Simulation summary

Al2B3P4As (R3m) by SOGGA (remark: without LO-TO splitting) => highest optical phonon frequency at Γ 756 cm⁻¹
Pb4SnSe2Te3 (R3m), -1.5% biaxial strain in the (0001) plane by r²SCAN (remark: without LO-TO splitting) => highest optical phonon frequency at Γ 143 cm⁻¹
TiCr2 (Fd-3m, #227), (001) plane strained biaxially by +1.5% by HSEsol (remark: without LO-TO splitting) => highest optical phonon frequency at Γ 413 cm⁻¹
Y4Hf3ZrAs4 (C2/m, #12) by GGA-PBEsol (remark: without LO-TO splitting) => highest optical phonon frequency at Γ 235 cm⁻¹
BiSbSeTe2 (P2/m, #10), -1.5% strain applied along the [010] axis by rVV10 (remark: without LO-TO splitting) => highest optical phonon frequency at Γ 159 cm⁻¹
TaNi2Si2 (I4/mmm, #139) by r²SCAN (remark: without LO-TO splitting) => highest optical phonon frequency at Γ 564 cm⁻¹
MgCdPt2In2 (P-4m2) by GGA-PBEsol (remark: without LO-TO splitting) => highest optical phonon frequency at Γ 244 cm⁻¹
Mg2Y (P6/mmm, #191) by MACE-MPA-0 (machine-learned potential) (remark: without LO-TO splitting) => highest optical phonon frequency at Γ 230 cm⁻¹
ScTiZr6Cu4 (I4mm, #107) by r²SCAN (remark: without LO-TO splitting) => highest optical phonon frequency at Γ 248 cm⁻¹
Sn3Pb3Si2 (P3m1, #156), +1% equibiaxial strain in (0001), other strain components zero by r²SCAN (remark: without LO-TO splitting) => highest optical phonon frequency at Γ 401 cm⁻¹
Au2AgZn (P4/mmm, #123), at 9 gigapascals by GGA-PBEsol (remark: without LO-TO splitting) => highest optical phonon frequency at Γ 203 cm⁻¹
WRh4 (I4/mmm, #139) by HSE (remark: without LO-TO splitting) => highest optical phonon frequency at Γ 254 cm⁻¹
Ti3C2N (P-3m1, #164) by HSE (remark: without LO-TO splitting) => highest optical phonon frequency at Γ 729 cm⁻¹
Ni2AuAg3 (P4/mmm, #123) by EAM (force field) (remark: without LO-TO splitting) => highest optical phonon frequency at Γ 214 cm⁻¹
BeO (P63/m, #176) by r²SCAN (remark: without LO-TO splitting) => highest optical phonon frequency at Γ 1058 cm⁻¹ [measured: BeO (bromellite, P63mc): highest zone-centre phonon 1097 cm⁻¹ (Raman)]
MgTaN2 (I41/amd) by GGA-PBEsol (remark: without LO-TO splitting) => highest optical phonon frequency at Γ 590 cm⁻¹